With DD-PBE0 on HSE06 geometries, we obtain for Ca on Y's site next to Ge on Y's site in cubic Y2O3 [Ia-3] (charge +2, spin 1, on the Y site with 6 O at a mean 2.28 Å and the Y site with 6 O at a mean 2.28 Å, about C1 symmetry, nucleus: O with 2 Y at 2.24 to 2.29 Å and 1 Ca at 2.38 Å, with the most spin) an isotropic ¹⁷O hyperfine coupling a of -20.9 MHz, an axial ¹⁷O hyperfine coupling b (A∥ = a + 2b) of -63.6 MHz, a quadrupole coupling eQVzz/h of ¹⁷O of -15.8 MHz and a net spin on the atom (in its Voronoi cell) of 0.876 electrons.
Calculations on an O atom (neighbours Ga at 1.86 Å (which has 4 O), In at 2.13 Å (4 O), In at 2.19 Å (5 O); 1.49 Å from the defect) at an O vacancy (charge +2; the missing O was bonded to 2 In and 1 Ga; nearest metals Ga at 1.8 Å, In at 2.4 Å, In at 2.6 Å, Zn at 3.2 Å and In at 3.5 Å) in amorphous indium gallium zinc oxide with an atomic ratio of In:Ga:Zn = 5:1:6 (broadening of 1 eV, energy axis shifted so the ZnO peak matches experiment) with r2SCAN with a full core hole (remark: not checked against measurements; a learned potential made the glass) yield a peak cross-section of the O K-edge absorption (1st of 3 peaks) of 1.19 Mb, a peak cross-section of the O K-edge absorption (2nd of 3 peaks) of 0.62 Mb and a peak cross-section of the O K-edge absorption (3rd of 3 peaks) of 0.44 Mb.